Simulation summary

Q: What does r2SCAN, of the electrons alone, at long wavelengths give for TiO(C2O4) (Imm2, orthorhombic)?
A: The optical anisotropy Δn is 0.567 and the n is 1.829.

Task: estimate the r2SCAN, of the electrons alone result for Li2IBr (P3m1, trigonal).
Answer: optical anisotropy Δn 0.009 and n 1.767